We ran HSEsol on the point defect Sc_Y in cubic Y₂O₃ (Ia-3) (in its lowest form at each charge) (remark: not checked against measurements) and found that its transition level above valence band (+1/0) is 0.22 eV, its pressure coefficient of the transition level's height above the valence band (+1/0) is -9 meV/GPa and its pressure coefficient of the transition level's depth below the conduction band (+1/0) is 36 meV/GPa.
We ran hybrid DFT (HSE06) on polar orthorhombic (Pca2_1) ZrO₂, La on 3.12% of cation sites, Sc on 3.12% of cation sites, compensating O vacancies on 1.56% of O sites (stress-free, one quasi-random Zr30LaScO63 cell) (remark: not checked against measurements) and found that its lattice constant a is 5.276 Å, its lattice constant b is 5.065 Å and its lattice constant c is 5.106 Å.